{"compound": "amorphous mixed oxide of indium, gallium and zinc in the atomic proportions 3:1:2", "system": "O atom (of a hydroxyl; neighbours In at 2.32 Å (which has 6 O), In at 2.34 Å (6 O), In at 2.36 Å (6 O); H at 0.972 Å; 0.97 Å from the defect) at interstitial H (charge +1; as a hydroxyl; nearest metals In at 2.6 Å, In at 2.6 Å, In at 2.7 Å, In at 3.1 Å and In at 3.3 Å), broadening of 1 eV, energy axis shifted so the ZnO peak matches experiment", "method": "r2SCAN with a full core hole", "remark": "not checked against measurements; a learned potential made the glass", "cross section at the 1st of 3 maxima in the O K-edge NEXAFS spectrum [Mb]": 1.62, "O K-edge XAS peak cross-section (peak 2 of 3) [Mb]": 0.77, "oxygen K-edge X-ray absorption cross section at peak 3 of 3 [Mb]": 0.73}
{"compound": "wurtzite Al0.75Sc0.25N with Si on 6.25% of the cation sites and compensating vacancies on 2.08% of the cation sites", "system": "(0001) film at -2% biaxial strain, one quasi-random Al32Sc12Si3N48 cell, single domain", "method": "DFT (PBEsol)", "remark": "not checked against measurements", "stress-form piezoelectric constant (e33) [C/m²]": 1.75, "stress-form piezoelectric constant (e31) [C/m²]": -0.69, "stress-form piezoelectric constant (e15) [C/m²]": -0.45, "piezoelectric stress constant e31,f of a clamped thin film [C/m²]": -1.48}
{"compound": "gas-phase dissociation ScMe2 → ScMe + CH3", "method": "r2SCAN-D4//ωB97X-D3(BJ)", "remark": "not checked against measurements", "bond dissociation energy D_0 [eV]": 2.56}
{"compound": "the reaction Ir(C2H4)2(acac)(g) → Ir(s) + 2 C2H4(g) + 3/2 C2H2(g) + 2 CO(g) + 2 H2(g)", "system": "acac: acetylacetonate", "method": "rev-vdW-DF2", "remark": "this method missed its lab check, putting depositions too far uphill", "reaction energy from total electronic energies [eV]": 6.45, "Gibbs reaction energy at 200 °C, all gases at 1 bar each [eV]": 1.00, "Gibbs reaction energy at 300 °C, all gases at 1 bar each [eV]": 0.03, "Gibbs reaction energy at 400 °C, all gases at 1 bar each [eV]": -0.94}
{"compound": "gaseous Se(CF3)2⁺", "system": "doublet, cation of: bis(trifluoromethyl)selenium", "method": "ωB97X-D3(BJ)", "Se(center)–C(ligand) distance [Å]": 2.059, "angle subtended at Se by two C atoms [°]": 97}
{"compound": "a-SiO₂ (4.1 OH/nm²)", "system": "C atom (in C10H31N5Ta; bonded to 3 H and N; one of 10 alike) of reacted Ta(NMe2)5 (turned into C10H31N5Ta (with H from the slab, on O)), adsorbed at an areal density of 0.69/nm²", "method": "PBEsol ΔSCF on r2SCAN+rVV10 geometries", "remark": "not checked against measurements; one small patch, and a learned potential made the glass; the surface is metastable, as it has a lower form; other products may be lower", "core-level C 1s binding-energy shift (relative to C bonded to 3 H and N in gaseous Ta(NMe2)5) [eV]": -0.02}
{"compound": "single Cu atom on unsupported pristine trigonal-prismatic (1H) monolayer WSe₂ at 4% equibiaxial tensile strain", "system": "at the highest point of the minimum-energy path through the sheet", "method": "r2SCAN+rVV10", "atom–sheet distance, measured from the sheet's mid-plane [Å]": 0.00, "QB(Cu) [e]": 0.10, "m_Hirshfeld(Cu) [μ_B]": 0.11, "total magnetic moment [μ_B]": 1, "shortest Cu-W distance [Å]": 2.33, "shortest Cu-Se distance [Å]": 2.53}
{"compound": "amorphous Ga-Zn-O with Ga:Zn = 1:2", "system": "Zn atom (bonded to 4 O; 3.54 Å from the defect) at an O vacancy (charge +2; the missing O was bonded to 2 Ga and 2 Zn; nearest metals Ga at 2.1 Å, Zn at 2.4 Å, Zn at 2.8 Å, Ga at 3.0 Å and Zn at 3.4 Å)", "method": "r2SCAN meta-GGA", "remark": "such values missed their lab check; a learned potential made the glass; includes a lasting rearrangement of the glass", "C_Q(⁶⁷Zn) [MHz]": 28.4, "EFG asymmetry parameter η": 0.58}
{"compound": "La-substituted Al₀.₆₇Sc₀.₃₃N in the rocksalt structure (La cation-site fraction 2.08%)", "system": "zero pressure, one Al₃₁Sc₁₆LaN₄₈ SQS", "method": "r2SCAN meta-GGA", "remark": "not checked against measurements", "lattice parameter a [Å]": 4.259}
{"compound": "tetragonal tungsten disilicide", "space_group": "I4/mmm, no. 139", "system": "cleavage along the (110) plane, C11b structure, cleaved between layers 2.27 Å apart, both surfaces terminated by W and Si", "method": "RPBE on rescaled r2SCAN geometries", "remark": "not checked against measurements", "Griffith work of fracture after relaxation in a 1×1 in-plane cell (both fracture surfaces together) [J m⁻²]": 4.27, "rigid W_sep (both faces together, unrelaxed) [J m⁻²]": 4.55, "peak cohesive stress in unrelaxed cleavage, approximated by the stress at r2SCAN's peak-stress opening [GPa]": 35.6}
{"compound": "As-substituted 3C-SiC (F-43m) at a doping level of 1.8×10²¹ atoms/cm³ (3.7% of C lattice positions)", "system": "periodically doped with neutral impurities, r2SCAN cell parameters from before doping, excluding SOC", "method": "r2SCAN meta-GGA", "remark": "not checked against measurements", "ratio of doped to pristine band group velocity at the Fermi level, with supercell folding corrected for": 1, "unfolded spectral weight at the Fermi wave vector kF [%]": 91, "arsenic admixture in the band at the Fermi energy [%]": 3.1, "projected weight of the undoped band on the atom to be replaced, at the Fermi surface [%]": 1.1}
{"compound": "cubic yttria", "space_group": "Ia3̄, no. 206", "system": "O-vacancy-assisted migration of O-site N, path: the lowest for long-range travel, charge +1", "method": "HSE06 hybrid DFT", "remark": "not checked against measurements", "migration barrier Em [eV]": 1.43}
{"compound": "Mn at the coincidence interface of Ru(0001) with Si-terminated 3C-SiC(111)", "system": "one solute atom per 0.76 nm², matched at 4:3 surface cells, rotated by 30°, SiC strained by 1.4% and 1.4%", "method": "r2SCAN meta-GGA", "remark": "not checked against measurements; an idealized interface, with no sites tried inside the SiC", "surface segregation energy, substitutional solute in bulk Ru to the Ru fracture surface, negative if bound [eV]": -0.67}
{"compound": "gaseous WCl5(SH)⁺", "system": "doublet, cation of: pentachloro(sulfanyl)tungsten", "method": "ωB97X-D3(BJ)", "highest Hirshfeld-partitioned spin population at a single Cl center": 0.18, "Hirshfeld spin population on the sulfanyl ligand": 0.82}
{"compound": "N,N'-dimethylacetamidinate (Me-amd) adlayer on Al/Ni-terminated NiAl(110)", "system": "0.94 nm² cell, Me-amd: N,N'-dimethylacetamidinate", "method": "rev-vdW-DF2", "remark": "the surface itself rearranges; a forced packing, past saturation", "work function at an adsorbate density of 5.3 nm⁻² [eV]": 3.15, "Δq_Bader per adsorbate (mean, negative for electron gain) at 5.3 nm⁻² [e]": -0.85}
{"compound": "amorphous In-Zn oxide (In:Zn = 5:1)", "system": "In atom (bonded to 5 O at 2.10 to 2.15 Å), defect-free, quenched sample 1", "method": "r2SCAN meta-GGA", "remark": "such values missed their lab check, which had only other elements; a learned potential made the glass", "¹¹⁵In nuclear quadrupole coupling constant (C_Q) [MHz]": 170, "EFG asymmetry parameter η": 0.53}